Calculations on PbSi₂CGe₂ [P3m1] (ε_biax = +3% in the (112̄0) plane, all other strains zero) with mBEEF yield a density of states within about 0.2 eV of the Fermi level of 0.047 states/eV per atom, an energy relative to the unstrained cell of 20.34 meV/atom and a mean in-plane stress, positive in tension of 5.297 GPa. With AM05, we obtain for FePt3B2 [Fmm2] (on the lattice of FeNi3B2) a calculated band gap of 0.00 eV. Calculations on Ti₄TaV₃Mn₂ intermetallic [Amm2] ([100] axis strained uniaxially by +3%) with DFT (PBEsol) yield a volume of 14.2 Å³ per atom. With LAK, we obtain for VAl intermetallic [Cmmm] a formation energy of -0.32 eV per atom. With G0W0+BSE, we obtain for KNaTiF6 [P312] (+1% biaxial strain in the (10-10) plane) a binding energy of the lowest direct exciton of 4.266 eV, an energy of the lowest bright exciton of 6.759 eV and a refractive index at 589 nm with excitons of 1.425. Calculations on Sc₂SbAsO₆ [R3m] (+1.6% (101̄0) biaxial strain) with DFT (r2SCAN) yield a lowest optical phonon at the zone centre (negative if imaginary) of 73.50 cm⁻¹. Calculations on Ta₂Mo intermetallic [Cmcm] with MACE-MPA-0 (machine-learned potential) yield a lowest optical phonon at the zone centre (negative if imaginary) of 103.0 cm⁻¹. Calculations on half-Heusler ZrCoBi ([110] axis strained uniaxially by +1%) with AM05 yield a volume of 19.3 Å³ per atom. With DFT (PBEsol), we obtain for the lead telluride PbTe [P6₃/mmc] (-2.4% (112̄0) biaxial strain) a lowest optical phonon at the zone centre (negative if imaginary) of 44.20 cm⁻¹. Calculations on the titanium ruthenium silicide Ti₂RuSi₂ [Immm] with PET-OMat-S (machine-learned potential) yield a bulk modulus of 171 GPa. Calculations on the francium gold copper selenide FrAu₂CuSe₂ [C2/m] with r2SCAN+D3(BJ)-ATM+SOC yield a calculated smallest direct gap of 1.586 eV. With DFT (r2SCAN), we obtain for Ga3AlPAs3 [Pmm2] (-0.75% uniaxial strain along [010]) (remark: without LO-TO splitting) a highest zone-center phonon frequency of 420 cm⁻¹. Calculations on BaCaZn2Ge2 [P-3m1] (on the lattice of BaCaZn2Sn2) with hybrid DFT (HSE06) (remark: without LO-TO splitting) yield a highest zone-center phonon frequency of 164 cm⁻¹. With DFT (r2SCAN), we obtain for Cu₂Ga₂SeTe₃ [C2] a lowest optical phonon at the zone centre (negative if imaginary) of 60.79 cm⁻¹. With PET-OMat-S (machine-learned potential), we obtain for the rhenium nitride Re₃N [P6̄m2] (remark: without LO-TO splitting) a highest zone-center phonon frequency of 469 cm⁻¹. Calculations on Rb₂CN₂ [C2/m] with rSCAN yield a calculated band gap of 3.47 eV. Calculations on TaRh₂ intermetallic [Cmmm] (ε_biax = +1.6% in the (001) plane, all other strains zero) with HSEsol+SOC yield a density of states within about 0.2 eV of the Fermi level of 0.306 states/eV per atom, an energy relative to the unstrained cell of 14.65 meV/atom and a mean in-plane stress, positive in tension of 9.757 GPa. With hybrid DFT (HSE06), we obtain for MgMnCo₂ intermetallic [P4/mmm] (-1.5% (001) biaxial strain) (remark: doubtful: it relaxed to a cell whose proportions differ from the given one's by over 8%) a lowest optical phonon at the zone centre (negative if imaginary) of 121.3 cm⁻¹. Calculations on Mg3Nb2O8 [C2/m] with hybrid DFT (HSE06) yield a formation energy of -2.80 eV per atom. With r2SCAN+SOC, we obtain for MnSF [P3m1] (remark: not the ground state) a density of states within about 0.2 eV of the Fermi level of 0.385 states/eV per atom, a largest spin moment on one atom of 4.041 μB and a largest orbital moment on one atom, in size of 0.003 μB. Calculations on Rh₂Al₃ intermetallic [P3̄m1] with r2SCAN+rVV10 yield a volume of 15.2 Å³ per atom. Calculations on Ta₂SiP₃ [P4̄m2] with MACE-MPA-0 (machine-learned potential) yield a volume of 14.7 Å³ per atom. Calculations on Ba₂Cd₂P₂O [I4/mmm] with DFT (r2SCAN) yield a density of 5.558 g/cm³, a mean distance to the nearest neighbour of 2.600 Å, a lattice constant a of 4.590 Å, a lattice constant c of 16.38 Å and a mean distance from the Cd site to its 2 nearest neighbours of 2.295 Å. Calculations on GeSiC₂ [P4̄m2] (ε_biax = +3% in the (001) plane, all other strains zero) with PBEsol+D3(BJ) yield a calculated band gap of 1.64 eV. Calculations on monoclinic NaN₃ with RPA@r2SCAN yield an energy relative to the R-3m structure of 1.73 meV/atom. With r2SCAN-L, we obtain for TiIrCoAl intermetallic [F4̄3m] a density of states within about 0.2 eV of the Fermi level of 0.306 states/eV per atom, a mean Fermi velocity of 4.009 10⁵ m/s, a spin polarisation near the Fermi level of 99.92 % and a largest spin moment on one atom of 1.102 μB. With DFT (r2SCAN), we obtain for the zirconium tin nitride ZrSn₂N₄ [R3m] a mean electron effective mass of 0.18 electron masses. Calculations on MgLuScIn intermetallic [F4̄3m] (cell parameters taken from MgLaScIn) with DFT (r2SCAN) yield a density of states within about 0.2 eV of the Fermi level of 0.783 states/eV per atom, a mean Fermi velocity of 3.492 10⁵ m/s, a Drude plasma energy (mean over directions) of 3.343 eV and a resistivity times mean free path, ρλ (mean over directions) of 17.89 10⁻¹⁶ Ω m². With DFT (PBEsol), we obtain for TiZrMo4 [F-43m] a lowest optical phonon at the zone centre (negative if imaginary) of 168.4 cm⁻¹. With SOGGA, we obtain for LaCdZnAl₂ intermetallic [I4̄m2] a formation energy of -0.34 eV per atom. Calculations on the tin germanide SnGe₃ [P4̄m2] (under +1.12% shear between [110] and [001]) with DFT (PBEsol) yield a density of states within about 0.2 eV of the Fermi level of 0.061 states/eV per atom, an energy relative to the unstrained cell of 0.451 meV/atom and a shear stress of 0.500 GPa. With r2SCAN+D3(BJ), we obtain for the scandium selenide Sc₂Se₃ [R3̄m] a formation energy of -1.93 eV per atom.